First-principles data

r2SCAN+rVV10 predicts that the reaction HfCp2Me2 → C12H15Hf* + H* (by C-H scission; HfCp2Me2 = bis(cyclopentadienyl)dimethylhafnium) at a full inhibitor layer of (dimethylamino)trimethylsilane (bound by SiMe3(NMe2) → SiC5H14N* + ½ H2; 1.9 per nm²), less one molecule per cell, on clean Ru(0001) surface (slab cell with a surface area of 1.57 nm²) (remark: an unconfirmed saddle; the inhibitors move aside, over an unknown barrier) has a Bader charge of the reacting Ru atom at the transition state of 0.04 e, a Bader charge of the reacting C atom at the transition state of -0.33 e and a Bader charge of the reacting H atom at the transition state of -0.03 e.